Simulation summary

When the reaction Ru(dmbd)(CO)3* → Ru(CH3C(CH)C(CH2)CH3)(CO)3* + H* on Ru(0001) precovered with 7.5 NH per nm² (1.59 nm² cell, dmbd: 2,3-dimethylbutadiene) is calculated with RPBE//rev-vdW-DF2 (remark: it binds differently on the clean surface), the transition-state energy relative to that on the clean surface, both referenced to the gas phase is 1.84 eV.

When the splitting of surface-bound NH₃ into surface-bound NH₂ and H on the molybdenum (110) surface already carrying 1.7 cyclopentadienyl ligands per square nanometer (1.75 nm² of surface per periodic cell) is calculated with rev-vdW-DF2 (remark: this method missed its lab check on clean surfaces' barriers; the clean surface's cell may differ in width), the transition-state energy relative to that on the clean surface, both referenced to the gas phase is 0.19 eV.

When the reaction AlH3(N(CH3)3)* → AlH3* + N(CH3)3* on Al-terminated θ-CuAl2(001) precovered with 1.1 acac per nm² (1.83 nm² cell, acac: acetylacetonate) is calculated with RPBE//rev-vdW-DF2 (remark: only an estimate, as no saddle converged; the clean surface's cell may differ in width), the transition-state energy relative to that on the clean surface, both referenced to the gas phase is 0.21 eV.

We ran optB88-vdW//rev-vdW-DF2 on the reaction Ni(iPr-amd)2* → Ni(CH3CH(CH2)NC(CH3)NCH(CH3)CH3)(iPr-amd)* + H* on Al/Ni-terminated NiAl(110) precovered with 0.6 iPr-amd per nm² (1.64 nm² cell, iPr-amd: N,N'-diisopropylacetamidinate) (remark: the same calculation in rev-vdW-DF2 missed its lab check on clean surfaces' barriers; the clean surface was searched harder than the layer) and found that its transition-state energy relative to that on the clean surface, both referenced to the gas phase is 0.30 eV.

We ran RPBE//rev-vdW-DF2 on the surface reaction CH₃OH_ads → CH₂OH_ads + H_ads on Rh(111) with 3.0 × 10¹⁴ cm⁻² of preadsorbed CH₂CHCH₂ (1.01 nm² of surface per periodic cell) (remark: it binds differently on the clean surface) and found that its transition-state energy relative to that on the clean surface, both referenced to the gas phase is 0.44 eV.

When the reaction Ir(MeCp)(chd)* → Ir(cyclo[C(CH2)CHCHCHCH])(chd)* + H* on Ir(111) precovered with 1.2 (MeCp) per nm² (1.61 nm² cell, chd: 1,3-cyclohexadiene) is calculated with optB88-vdW//rev-vdW-DF2 (remark: the same calculation in rev-vdW-DF2 missed its lab check on clean surfaces' barriers; it binds differently on the clean surface), the transition-state energy relative to that on the clean surface, both referenced to the gas phase is 0.35 eV.

When the reaction Ni(CO)4* → Ni(CO)3* + CO* on Ni/Si-terminated NiSi(111) precovered with 2.6 H per nm² (1.16 nm² of surface per periodic cell) is calculated with optB88-vdW//rev-vdW-DF2 (remark: the same calculation in rev-vdW-DF2 missed its lab check on clean surfaces' barriers; only an estimate, as no saddle converged; the clean surface's value is doubtful), the transition-state energy relative to that on the clean surface, both referenced to the gas phase is 0.02 eV.

When the reaction Co(cyclo[CCHCHCHCH])* → Co* + cyclo[CCHCHCHCH]* on Co/Si-terminated CoSi(100) precovered with 15.4 Si per nm² (1.17 nm² of surface per periodic cell) is calculated with r²SCAN+rVV10//rev-vdW-DF2 (remark: the same calculation in rev-vdW-DF2 missed its lab check on clean surfaces' barriers; the barrier may be too high, as the path starts above the reactants' lowest state; the saddle has no imaginary mode on a rigid slab; the slab's lower magnetic state isn't used; the clean surface's value is doubtful), the transition-state energy relative to that on the clean surface, both referenced to the gas phase is -1.04 eV.